{"compound": "CuNa₂LiSe₂", "space_group": "P6̄m2, No. 187", "system": "-0.5% biaxial strain parallel to (0001)", "method": "SevenNet-l3i5 (machine-learned potential)", "E(ε) − E(0) [meV/atom]": 0.376, "average in-plane stress (tensile positive) [GPa]": -0.604}
{"compound": "ZnMgO₂", "space_group": "P6̄m2, No. 187", "system": "-0.8% strain applied along the [0001] axis", "method": "revPBE+D3(BJ)", "E(ε) − E(0) [meV/atom]": 0.382, "applied uniaxial stress (σ > 0 for tension) [GPa]": -1.437}
{"compound": "GaAlSb2", "space_group": "R3m", "system": "-2% biaxial strain in the (0001) plane", "method": "LDA", "E(ε) − E(0) [meV/atom]": 9.872, "average in-plane stress (tensile positive) [GPa]": -2.720}
{"compound": "Ni₅PtCoFe", "space_group": "P4/mmm, No. 123", "system": "-1.2% strain applied along the [110] axis", "method": "PET-OMat-S (machine-learned potential)", "E(ε) − E(0) [meV/atom]": 1.387, "applied uniaxial stress (σ > 0 for tension) [GPa]": -3.264}